| formula | symmetry | case | theory | remark | result |
|---|---|---|---|---|---|
| rhombohedral BiAlO3 | R3c | As substituting for Al, 1 in 8 | r2SCAN | - | cell parameter a 5.429 Å; lattice parameter c 13.66 Å; ⟨dNN⟩ (dopant site, 6-fold coordination) 2.124 Å; relative change in volume per atom 4.803 % |
| Ta4ZnC2P | #187 | zinc-site gallium, 1 out of 4 | r2SCAN | - | substitutional energy -0.62 eV |
| In5Ga3P6Sb2 | Fmm2 | neutral Sb vacancy, 32-atom cell | PBEsol | - | average nearest-neighbor outward relaxation at the defect site -0.225 Å; maximum host-atom displacement 0.563 Å |
| PdAu2In | P4/mmm | Hg substituting for Au, 1 in 16 | HSE06 | - | density of states within about 0.4 eV of the Fermi energy 0.336 states/eV per atom |
| intermetallic Sc6Cu5Zn | #65 | scandium-site tungsten (next to 7 Cu, 6 Sc and 1 Zn), 1 out of 18 | SOGGA | doubtful: it includes the strain energy of another functional's geometry | substitutional energy 2.20 eV |
| gadolinium cobalt aluminum germanide Gd2CoAl4Ge2 | #139 | (001) facet, thickness t = 9.7 Å | HSE06 | doubtful: it includes the strain energy of another functional's geometry | surface energy per unit area 0.95 J/m^2 |
| Ca3Cu2O4Br2 | #139 | nanosheet, 2-layer-thick film | HSE12s | - | WF 5.85 eV |
| intermetallic BaAu8Cu4 | #12 | gold-site indium (14-fold site), 1 out of 16 | PBEsol | - | substitutional energy -0.18 eV |
| Y2BiSbO8 | #65 | neutral bismuth antisite on the yttrium site, 24-atom cell, chemical potentials of the pure elements | PBEsol | - | formation energy E_f 6.31 eV |
| Sc5CSe4 | #87 | - | HSE06 | - | density of states within about 0.4 eV of the Fermi energy 0.391 states/eV per atom |
| zirconium vanadium nitride ZrVN2 | #141 | vanadium-site iron, 1 out of 8 | PBEsol | not the ground state | density of states within about 0.4 eV of the Fermi energy 0.650 states/eV per atom; degree of spin polarisation around EF 27.11 %; total magnetic moment per cell 10.53 Bohr magnetons; largest local magnetic moment (spin contribution) 2.991 Bohr magnetons |
| Ba4SbTe2Br | #139 | (100) facet, thickness t = 3.4 Å | rev-vdW-DF2 | - | theoretical minimum direct band gap 0.612 eV |